r²SCAN gives AuCu in Pm$\bar{3}$m (+2.4% biaxial strain in the (001) plane) (remark: doubtful: the k-mesh, or the interpolation on it, may be too coarse) an energy relative to the unstrained cell of -1.394 meV/atom. PET-OMat-S (machine-learned potential) predicts that MnAlB in C2/m (+1.2% biaxial strain in the (001) plane) has an energy relative to the unstrained cell of 2.443 meV/atom and a mean in-plane stress, positive in tension of 3.121 GPa. MACE-MPA-0+D3(BJ) (machine-learned potential) gives Sr$_2$SiGeH$_{12}$ in R$\bar{3}$m (+2.4% biaxial strain in the (0001) plane) an energy relative to the unstrained cell of 2.847 meV/atom and a mean in-plane stress, positive in tension of 1.815 GPa. rev-vdW-DF2 gives HfSn4S8Se2 in C2/m (-1.5% biaxial strain in the (001) plane) an energy relative to the unstrained cell of 2.897 meV/atom and a mean in-plane stress, positive in tension of -1.291 GPa. PET-OMat-S (machine-learned potential) gives CdMnSe$_2$ in Cm (+1.6% biaxial strain in the (001) plane) an energy relative to the unstrained cell of 3.289 meV/atom and a mean in-plane stress, positive in tension of 1.204 GPa. vdW-DF2 predicts that CaSbO$_3$ in R$\bar{3}$ (+1.5% shear strain between [11-20] and [0001]) has an energy relative to the unstrained cell of 0.476 meV/atom and a shear stress of 0.663 GPa. r²SCAN gives Sn$_8$GePb$_7$ in P$\bar{4}$ (-2.4% biaxial strain in the (110) plane) (remark: doubtful) an energy relative to the unstrained cell of 8.992 meV/atom. MACE-MPA-0 (machine-learned potential) predicts that LaCr$_2$Si$_2$ in I4/mmm (+0.8% uniaxial strain along [110]) has an energy relative to the unstrained cell of 0.355 meV/atom and a uniaxial stress, positive in tension of 0.791 GPa. SevenNet-0+D3(BJ) (machine-learned potential) predicts that β-oxygen in R$\bar{3}$m (-1% biaxial strain in the (0001) plane) (remark: doubtful: it relaxed to a cell whose proportions differ from the given one's by over 8%) has an energy relative to the unstrained cell of 0.340 meV/atom and a mean in-plane stress, positive in tension of -0.282 GPa. r²SCAN gives CsPbInCl$_6$ in P312 (+0.75% biaxial strain in the (0001) plane) an energy relative to the unstrained cell of 0.292 meV/atom and a mean in-plane stress, positive in tension of 0.189 GPa. PET-OMAD-S (machine-learned potential) predicts that K2Sn4SeS7 in P1 (+3% biaxial strain in the (010) plane) has an energy relative to the unstrained cell of 6.014 meV/atom and a mean in-plane stress, positive in tension of 0.955 GPa. r²SCAN gives Ga$_3$In$_3$P$_2$Sb$_4$ in Cm (+1.5% biaxial strain in the (001) plane) an energy relative to the unstrained cell of 4.484 meV/atom and a mean in-plane stress, positive in tension of 1.659 GPa. PBEsol predicts that stannite Cu2ZnSiTe4 in I-42m (+0.8% biaxial strain in the (001) plane) has an energy relative to the unstrained cell of 0.684 meV/atom and a mean in-plane stress, positive in tension of 0.556 GPa. rev-vdW-DF2 gives a sheet of SnGeBi4Se8 (+2% biaxial strain in its plane) an energy relative to the unstrained cell of 5.276 meV/atom and a mean in-plane stress, positive in tension of 2.030 N/m. r²SCAN gives YIn5AlN7 in R3m (+1% biaxial strain in the (0001) plane) an energy relative to the unstrained cell of 2.933 meV/atom and a mean in-plane stress, positive in tension of 4.078 GPa. r²SCAN predicts that Cs$_2$HI in P4/mbm (+1% biaxial strain in the (001) plane, other dimensions held) has an energy relative to the unstrained cell of 0.510 meV/atom and a mean in-plane stress, positive in tension of 0.229 GPa. PET-OMAD-S (machine-learned potential) gives orthorhombic-I hafnia in Pbca (+2% uniaxial strain along [100], other dimensions held) an energy relative to the unstrained cell of 5.143 meV/atom and a uniaxial stress, positive in tension of 7.561 GPa. LDA gives AlBN$_2$ in P3m1 (+1.5% biaxial strain in the (0001) plane) an energy relative to the unstrained cell of 6.378 meV/atom and a mean in-plane stress, positive in tension of 8.289 GPa. PET-OMat-S (machine-learned potential) gives LaPtPd$_2$Ga$_2$ in Cmmm (-1.2% biaxial strain in the (010) plane) an energy relative to the unstrained cell of 3.527 meV/atom and a mean in-plane stress, positive in tension of -2.539 GPa. PET-OMat-S (machine-learned potential) predicts that stannite copper cadmium germanium selenide in I$\bar{4}$2m (+1% biaxial strain in the (001) plane) has an energy relative to the unstrained cell of 0.845 meV/atom and a mean in-plane stress, positive in tension of 0.578 GPa. PBEsol gives Bi$_2$CN$_2$O$_2$ in P$\bar{3}$m1 (-2.4% biaxial strain in the (10-10) plane) an energy relative to the unstrained cell of 8.936 meV/atom and a mean in-plane stress, positive in tension of -3.733 GPa. r2SCAN+D3(BJ) gives AlIn$_3$Br$_{12}$ in C2 (+2.4% biaxial strain in the (100) plane) an energy relative to the unstrained cell of 5.613 meV/atom and a mean in-plane stress, positive in tension of 1.248 GPa. MACE-MPA-0 (machine-learned potential) predicts that Sc$_4$Ni$_6$SiGe in P$\bar{3}$m1 (-1.6% uniaxial strain along [11-20]) has an energy relative to the unstrained cell of 2.138 meV/atom and a uniaxial stress, positive in tension of -3.078 GPa. MACE-MPA-0 (machine-learned potential) predicts that AgCu2GaTe4 in I-42m (+1% biaxial strain in the (001) plane) has an energy relative to the unstrained cell of 0.761 meV/atom and a mean in-plane stress, positive in tension of 0.427 GPa.